Calculated properties

4H-BaCrO3 (P63/mmc)
functional: r2SCAN+U
average Bader volume per Ba atom: 21.2 Å3
average Bader volume per Cr atom: 6.8 Å3
average Bader volume per O atom: 12.1 Å3

C16H18N2O (P-1)
functional: r2SCAN+rVV10
average Bader volume per C atom: 10.2 Å3
average Bader volume per H atom: 6.6 Å3
average Bader volume per O atom: 13.0 Å3
average Bader volume per N atom: 14.9 Å3

Cr2Co3Ir3 (P-6m2)
functional: r²SCAN
average Bader volume per Cr atom: 9.6 Å3
average Bader volume per Co atom: 11.2 Å3
average Bader volume per Ir atom: 16.6 Å3

Er1 Pt1 Zn1 (Pnma)
functional: r²SCAN
average Bader volume per Er atom: 15.3 Å3
average Bader volume per Pt atom: 26.3 Å3
average Bader volume per Zn atom: 14.9 Å3

Ca2 Ge3 Pd4 Zn1 (P-4m2)
functional: r²SCAN
average Bader volume per Ca atom: 13.9 Å3
average Bader volume per Pd atom: 21.8 Å3
average Bader volume per Zn atom: 15.1 Å3
average Bader volume per Ge atom: 18.9 Å3

In1 Si2 Sr6 (Immm)
functional: r²SCAN
average Bader volume per Sr atom: 26.0 Å3
average Bader volume per In atom: 68.7 Å3
average Bader volume per Si atom: 45.0 Å3

Al2 Lu3 (P4₂/mnm)
functional: r²SCAN
average Bader volume per Lu atom: 20.2 Å3
average Bader volume per Al atom: 28.8 Å3

Cl5 I1 Rb6 (C2/m)
functional: r2SCAN+rVV10
average Bader volume per Rb atom: 29.3 Å3
average Bader volume per I atom: 58.6 Å3
average Bader volume per Cl atom: 40.9 Å3

B4 Fe9 Ir3 (Pm)
functional: r²SCAN
average Bader volume per Fe atom: 9.8 Å3
average Bader volume per Ir atom: 16.6 Å3
average Bader volume per B atom: 7.8 Å3

In8 Pd1 Sc2 (P4/mmm)
functional: r²SCAN
average Bader volume per Sc atom: 13.3 Å3
average Bader volume per Pd atom: 20.9 Å3
average Bader volume per In atom: 24.8 Å3

B1 Bi1 Y3 (Pm-3m)
functional: r2SCAN+rVV10
average Bader volume per Y atom: 18.1 Å3
average Bader volume per B atom: 23.3 Å3
average Bader volume per Bi atom: 48.9 Å3

Ag2 Cd1 F4 (Cmmm)
functional: r²SCAN
average Bader volume per Ag atom: 20.2 Å3
average Bader volume per Cd atom: 14.2 Å3
average Bader volume per F atom: 14.2 Å3

Y5Cu2Au (I4/mcm)
functional: r²SCAN
average Bader volume per Y atom: 19.6 Å3
average Bader volume per Cu atom: 28.3 Å3
average Bader volume per Au atom: 42.4 Å3

Co2 Fe1 (P-3m1)
functional: r²SCAN
average Bader volume per Fe atom: 10.8 Å3
average Bader volume per Co atom: 11.5 Å3

Al2 Mn1 Sc8 (Immm)
functional: r²SCAN
average Bader volume per Sc atom: 15.4 Å3
average Bader volume per Mn atom: 38.3 Å3
average Bader volume per Al atom: 38.8 Å3

CoFeTi4S8 (P-1)
functional: r²SCAN
average Bader volume per Co atom: 10.5 Å3
average Bader volume per Fe atom: 10.3 Å3
average Bader volume per Ti atom: 9.1 Å3
average Bader volume per S atom: 22.0 Å3